Simulation summary

Formula & Case & Method & Remark & Result \\
\hline
2H-WSSe & two-dimensional crystal, 1L & PBE+D3(BJ) & doubtful & ionization potential 5.02 eV \\
α-iron disilicide & - & PBEsol & - & density of states within about 0.4 eV of the Fermi level 0.369 states/eV per atom \\